At the HSE06 level, lithium orthotantalate (Li3TaO4) (Pnma) shows a total magnetic moment per atom of 0.00 μB per atom.

At the r²SCAN+rVV10 level, MnThCN (Pnma) shows a computed VBM–CBM gap of 0.00 eV.

At the PBEsol+DMFT at 600 K with a fixed double counting level, Cr2Sc3Si3 (Cmcm) (double counting: fixed, kelvin: 600) shows a share of the density of states projected onto magnetic ions at the poorer gap edge in dynamical mean-field theory (0 if there is no gap or a wide band sets it) of 0.0 %.

At the r²SCAN+U level, FeZnY2O6 (P2_1/c) shows a ρ_calc of 5.84 g/cm^3 and an energy relative to the most stable decomposition products of 31 meV per atom.

According to r²SCAN+rVV10, alpha-rubidium azide has a total magnetic moment per atom of 0.00 μB per atom.

According to r²SCAN+rVV10, Ta5C3Sb (P-3m1) has a cell volume per atom of 14.6 Å³/atom.

At the GGA-PBE level, PbCs (Pm-3m) shows a cell volume per atom of 50.4 Å³/atom.

At the HSEsol level, Rb2HgSnTe4 (I-42m) shows a computed VBM–CBM gap of 1.26 eV.

At the HSE06 level, Sr2H3I (P-3m1) shows a computed direct gap Eg^dir of 3.60 eV.

At the GGA-PBE level, UPd4Au (F-43m) shows a maximum local magnetic moment of 1.76 μ_B, a magnetization of 0.17 T, a magnitude of the spin polarisation of the Fermi-level density of states of 75 % and a lowest energy among non-FM spin configurations, referenced to FM of 3 meV per magnetic atom.

According to GGA-PBE, GaPd2 (P-62m) has a computed VBM–CBM gap of 0.00 eV.

According to derived from G₀W₀@HSE06, ThICl3 (I212121) (start: HSE06) has a ΔEg (G₀W₀ − HSE06) of 1.54 eV.

At the G₀W₀@r²SCAN, before the exciton level, Bi2BaO6 (P-31m) shows a computed G0W0 band gap without excitonic effects of 3.18 eV.

According to r²SCAN+U+rVV10, Ni(OH)3·H2O (Pc) has a ρ_calc of 3.29 g/cm^3 and an energy relative to the most stable decomposition products of 58 meV per atom.

At the r²SCAN level, Mg2LiPS (P3m1) shows a cell volume per atom of 18.0 Å³/atom.

At the r²SCAN+U level, FeMnF6 (P-42_1m) shows a ρ_calc of 3.66 g/cm^3.

At the r²SCAN+rVV10 level, CoLiN (Pnma) shows a ρ_calc of 4.47 g/cm^3, an energy relative to the most stable decomposition products of 23 meV per atom and an E_coh of 4.08 eV per atom.

According to r²SCAN+U, BiMn3Cr4O12 (Im-3) has a ρ_calc of 6.33 g/cm^3 and an energy relative to the most stable decomposition products of 15 meV per atom.

According to r²SCAN, VNbP2S6 (C2) has a total magnetic moment per atom of 0.00 μB per atom.

At the GGA-PBE level, MgGa2Te4 (I-4) shows a ρ_calc of 4.78 g/cm^3, an energy relative to the most stable decomposition products of -7 meV per atom and an E_coh of 2.83 eV per atom.

According to HSE06+D3, Hg4CdO5 (C2) has a total magnetic moment per atom of 0.00 μB per atom.

At the HSE06 level, AlMgF5 (Cm) shows a total magnetic moment per atom of 0.00 μB per atom.

At the r²SCANh level, AlBeLi2NaS4 (Cc) shows a cell volume per atom of 17.5 Å³/atom.

At the r²SCAN+U level, VSrF6 (Fm-3m) shows a heat of formation of -3.49 eV per atom.